When a two-dimensional (2D) nanosheet of MoTaS₄ (under an in-plane biaxial strain of -1.6%) is calculated with DFT-PBEsol, the electron work function is 5.97 eV.